First-principles data

Task: estimate the r2SCAN with HSE06 band edges result for an argon interstitial in Si₂CN₄ in Aea2 (remark: the carriers may be the host's own; a lower state may be missing).
Answer: highest stable charge 0.00 e

Q: What does DFT-HSE06 give for Si on Mg's site in MgZn7Se8 in F-43m (an ordered alloy) (remark: a further charge may be stable)?
A: The highest stable charge is 2 e and the lowest stable charge is 0.00 e.

Task: estimate the DD-RSH-CAM result for Br on Se's site in Ge4Se3S in P-1 (an ordered alloy, on the 2i site with 3 Ge neighbours at a mean 2.56 Å) (remark: a charge may not be stable; a further charge may be stable; this method missed its lab check).
Answer: highest stable charge 1 e and lowest stable charge -1 e

Q: What does DD-RSH-CAM give for an iridium-on-aluminum substitution in Ga₃AlP₄ in P4̄3m (chemically ordered alloy) (remark: a charge may not be stable)?
A: The highest stable charge is 2 e and the lowest stable charge is -2 e.

Q: What does DD-RSH-CAM give for a palladium-on-aluminum substitution in luzonite-type Ga₃AlAs₄ (chemically ordered alloy)?
A: The highest stable charge is 1 e.

Q: What does DFT-HSE06 give for a zirconium-on-indium substitution in InAlP₂ in P4̄m2 (remark: a lower state may be missing; a further charge may be stable; this method missed its lab check)?
A: The highest stable charge is 1 e.

Task: estimate the DD-RSH-CAM result for an yttrium-on-magnesium substitution in MgZnO₂ in Pmc2₁ (chemically ordered alloy) (remark: a further charge may be stable; this method missed its lab check).
Answer: highest stable charge 1 e and lowest stable charge 0.00 e

Q: What does DFT-HSE06 give for a phosphorus interstitial in rhombohedral Bi₂Te₃ in R3̄m (remark: a lower state may be missing; a further charge may be stable; this method missed its lab check)?
A: The highest stable charge is 3 e and the lowest stable charge is -1 e.

Task: estimate the DD-RSH-CAM result for a cerium-on-gallium substitution in GaAl₃P₄ in P4̄3m (chemically ordered alloy) (remark: a charge may not be stable; not checked against measurements).
Answer: highest stable charge 1 e and lowest stable charge 0.00 e

Q: What does DFT-HSE06 give for Co-for-Zr substitution in a freestanding 1T-phase ZrSe₂ monolayer (remark: a charge is only barely stable)?
A: The highest stable charge is 0.00 e and the lowest stable charge is -2 e.

Q: What does DFT-HSE06 give for an oxygen-on-arsenic substitution in Al₈SbAs₇ in F4̄3m (ordered alloy, 24g site, 4 Al neighbours at a mean 2.47 Å) (remark: this method missed its lab check)?
A: The highest stable charge is 1 e and the lowest stable charge is -1 e.

Q: What does DFT-HSE06 give for a selenium-on-arsenic substitution in In₃AlAs₄ in P4̄3m (chemically ordered alloy) (remark: this method missed its lab check)?
A: The highest stable charge is 1 e and the lowest stable charge is 0.00 e.

Q: What does DD-RSH-CAM give for a rhodium-on-gallium substitution in GaSb (remark: a lower state may be missing)?
A: The highest stable charge is 0.00 e.

Task: estimate the DD-RSH-CAM result for a rhodium-on-zinc substitution in Zn₄SeS₃ in P4̄3m (chemically ordered alloy) (remark: a charge may not be stable).
Answer: highest stable charge 2 e

Task: estimate the dielectric-dependent range-separated hybrid r2SCAN result for Si-for-Se substitution in a freestanding 1T-phase SnSe₂ monolayer (remark: a charge is only barely stable).
Answer: highest stable charge 2 e and lowest stable charge -1 e

Q: What does r2SCAN with HSE06 band edges give for a titanium interstitial in cubic La₂O₃ (remark: a lower state may be missing; a further charge may be stable)?
A: The highest stable charge is 4 e and the lowest stable charge is 0.00 e.